DFT results

LAK ΔSCF on r2SCAN geometries run on amorphous InGaZnO4, metal atom (of those within 4 Å) whose 1s level changes most at an O vacancy (charge +2) (remark: not checked against measurements; a learned potential made the glass; without the cell's charged background, about 0.2 eV higher per unit of positive charge; some sites include a lasting rearrangement of the glass) finished: average Ga 2p chemical shift at 11 gallium sites from the mean gallium binding energy in the defect-free film = 0.49 eV, Ga 2p BE shift vs. the defect-free film's Ga mean (lowest of 11 Ga sites) = -0.10 eV, Ga 2p chemical shift with respect to the average Ga 2p binding energy in the defect-free film, highest of 11 sites where that atom is gallium = 0.90 eV, average In 3d chemical shift at 21 indium sites from the mean indium binding energy in the defect-free film = 0.42 eV, In 3d BE shift vs. the defect-free film's In mean (lowest of 21 In sites) = -0.18 eV, In 3d chemical shift with respect to the average In 3d binding energy in the defect-free film, highest of 21 sites where that atom is indium = 0.89 eV
HSE06 ΔSCF on r2SCAN geometries run on amorphous In-Ga oxide (In:Ga = 1:1), Ga atom (neighbours O at 1.81, 1.87, 1.99 and 2.08 Å; H at 1.59 Å; nearest metal Ga at 3.04 Å; 1.58 Å from the defect) at an O vacancy holding one H (charge -1; as H on metal; the missing O was bonded to 3 In and 1 Ga; nearest metals Ga at 1.7 Å, In at 1.8 Å, In at 2.5 Å, Ga at 3.6 Å and Ga at 3.7 Å) (remark: not checked against measurements; a learned potential made the glass; metals trap two of the electrons, and in HSE06 such forms are almost never as stable as charge +1; without the cell's charged background, about 0.2 eV higher per unit of positive charge) finished: Ga 2p chemical shift in binding energy, referenced to the average of all Ga sites in the defect-free film = -0.17 eV
PBEsol ΔSCF on r2SCAN geometries run on β-Ga2O3 in C2/m, Sn_Ga–Vac_O, charge +1, on the O site with 3 Ga at 1.84 to 1.94 Å and the Ga site with 4 O at 1.84 to 1.87 Å, atom: Ga with 5 O at 1.91 to 2.03 Å, 2.1 Å from the defect (remark: such values missed their lab check, which had only other elements) finished: Ga 2p XPS chemical shift vs. the equivalent site in the defect-free crystal = 0.65 eV, ΔEB(Ga 2p) relative to the perfect-crystal Ga site average = 0.58 eV
HSE06 ΔSCF on r2SCAN geometries run on amorphous In-Ga-Zn oxide (In:Ga:Zn = 1:1:2), Ga atom (with a share of the trapped electrons; neighbours O at 1.91, 1.91 and 2.02 Å; nearest metal In at 2.86 Å; 1.4 Å from the defect) at an O vacancy (charge 0; the missing O was bonded to 1 In, 1 Ga and 1 Zn; nearest metals Ga at 1.4 Å, In at 1.8 Å, Zn at 2.4 Å, Zn at 3.2 Å and Zn at 3.3 Å) (remark: not checked against measurements; a learned potential made the glass) finished: Ga 2p chemical shift in binding energy, referenced to the average of all Ga sites in the defect-free film = -0.51 eV
PBEsol ΔSCF on r2SCAN geometries run on wurtzite GaN in P63mc, As on N's site next to As on N's site, charge 0, atom: Ga with 2 N at 1.91 Å and 2 As at 2.25 to 2.26 Å, 2.3 Å from the defect (remark: such values missed their lab check, which had only other elements) finished: Ga 2p core-level shift relative to the perfect crystal = -0.29 eV
LAK ΔSCF on r2SCAN geometries run on a-In-Ga-O (cation ratio In:Ga = 1:5), Ga atom (neighbours O at 1.89, 1.92, 2.01 and 2.08 Å; H at 1.53 Å; nearest metal Ga at 2.77 Å; 1.53 Å from the defect) at an O vacancy holding two H (charge 0; as two H on metals; the missing O was bonded to 3 Ga; nearest metals Ga at 2.0 Å, Ga at 2.0 Å, Ga at 2.5 Å, Ga at 3.2 Å and Ga at 3.6 Å) (remark: not checked against measurements; a learned potential made the glass) finished: Ga 2p chemical shift in binding energy, referenced to the average of all Ga sites in the defect-free film = -0.64 eV
HSE06 ΔSCF on r2SCAN geometries run on non-crystalline In–Ga–Zn oxide with [In]:[Ga]:[Zn] = 2:1:2, Ga atom (with a share of the trapped electrons; neighbours O at 1.87, 1.87 and 1.97 Å; nearest metal Zn at 2.55 Å; 1.53 Å from the defect) at an O vacancy (charge 0; the missing O was bonded to 1 In, 1 Ga and 1 Zn; nearest metals Ga at 1.5 Å, Zn at 1.6 Å, In at 2.2 Å, Zn at 3.3 Å and Zn at 3.4 Å) (remark: not checked against measurements; a learned potential made the glass) finished: Ga 2p chemical shift in binding energy, referenced to the average of all Ga sites in the defect-free film = -0.41 eV
r2SCAN ΔSCF run on a-Ga-Zn-O (cation ratio Ga:Zn = 1:1), Ga atom (neighbours O at 1.81, 1.81, 1.83 and 1.88 Å; nearest metal Zn at 2.93 Å; 2.37 Å from the defect) at interstitial H (charge +1; as a hydroxyl; nearest metals Ga at 2.4 Å, Ga at 2.5 Å, Ga at 2.5 Å, Zn at 2.6 Å and Zn at 2.7 Å) (remark: not checked against measurements; a learned potential made the glass; without the cell's charged background, about 0.2 eV higher per unit of positive charge) finished: Ga 2p chemical shift in binding energy, referenced to the average of all Ga sites in the defect-free film = 0.44 eV